Calculated properties

We ran r²SCAN+rVV10 on a surface Al atom (bonded to 4 O, and to F of the adsorbate; 1.4 Å below the adsorbate-free surface's top heavy atom) beside reacted MoF6 (split into F5MoO (with O from the slab, with no bond to the surface) and F (on Al)) on amorphous Al<sub>2</sub>O<sub>3</sub> surface with OH at an areal density of 7.2 nm⁻² (at a coverage of 0.90/nm²) (remark: one small patch, and a learned potential made the glass; the surface is metastable, as it has a lower form; includes a rearrangement of the slab; other products may be lower) and found that its d<sub>min</sub>(Al–O) is 1.77 Å, its distance from Al to its farthest bonded O neighbor is 2.22 Å and its substrate–adsorbate bond distance d(Al–F) is 1.67 Å.